polar orthorhombic hafnia in Pca2_1, no. 29, Ni in an interstitial position by r2SCAN with HSE06 band edges (remark: further charges may be stable) → ε(3+/4+) − E_v 0.75 eV
YCr3Fe9 in Imm2 by r2SCAN with spin–orbit coupling → magnetic anisotropy energy density 0.22 MJ/m³, magnetocrystalline energy 0.020 meV per magnetic atom, μ₀H_a 0.45 T, magnetic hardness parameter κ 0.43, theoretical (BH)_max 283 kJ/m³
rhombohedral SrCaNiGa in R3m, no. 160 by r2SCAN+rVV10 (remark: metallic, and in good metals electrons carry most of the heat) → electronic part of the thermal conductivity (WF law, r2SCAN, 300 K) 27 W/(m K), B/G ratio 6.52, transverse acoustic velocity 1.08 km/s, mean sound velocity v_m 1.22 km/s, θ_D 119 K, κ_L,min 0.30 W/(m K)
RhPd2Pt3 in P4/mmm by DFT (r2SCAN) → universal elastic anisotropy index 0.73
orthorhombic Sr2SnSe3 in Immm, no. 71 by r2SCAN+rVV10 shifted to the HSE06 gap → α at 589 nm (direct transitions only) 32 per μm
La3Mg3IrPt2 in P-62m by DFT (r2SCAN) → V_zz at the Ir nucleus 3.27 ×10²¹ V/m², iridium electric field gradient (EFG) asymmetry parameter 0.00, size of the Ir NMR quadrupolar coupling C_Q 64.6 MHz, highest Ir NQR frequency 32.3 MHz
monoclinic Ag3SbSe2S2 in C2, no. 5, N substituting for Se by hybrid DFT (HSE06) → ε(1-/0) − E_v 0.45 eV, E_c − ε(1-/0) 0.63 eV
LaPt2Au10 in Fmmm by DFT (r2SCAN) → V_zz at the Pt nucleus -18.0 ×10²¹ V/m², platinum electric field gradient (EFG) asymmetry parameter 0.74
cubic strontium manganite in Pm-3m, no. 221 by DFT (r2SCAN) → antiferromagnetic transition temperature 164 K, magnetic transition temperature from mean-field theory (MFT) 272 K, T_CW -430 K, width of the magnon spectrum 45 meV, maximum spin wave speed c_max 14 km/s; vs observed: Néel temperature 260 K (perovskite)
cubic ZrCoPtZn in F-43m, no. 216 by r2SCAN with spin–orbit coupling → orbital moment per Co atom (M ∥ c) 0.045 μ_B
orthorhombic ordered Sr0.5Ca1.5Ge in Pmc2_1, no. 26, Ge-site vacancy, Wyckoff position 2a (0, 0.36, 0.76) by hybrid DFT (HSE06) (remark: further charges may be stable) → ε(1+/2+) − E_v 0.61 eV, E_c − ε(1+/2+) 0.21 eV
Bi2Te3 on Sb2Te2Se by r2SCAN+rVV10 (remark: unreliable, as it has next to no gap) → dipole-induced potential step at the interface -0.004 eV